Within optB86b-vdW, CrPt$_5$ intermetallic (Pm) (+2.4% [010] uniaxial strain) is found to have a net magnetic moment μ of 0.00 μB/atom.
Within r²SCAN, Ruddlesden–Popper Sr$_4$Cr$_3$O$_{10}$ ((001)-plane biaxial strain: -1.6%) (remark: not the ground state) is found to have a net magnetic moment μ of 0.35 μB/atom.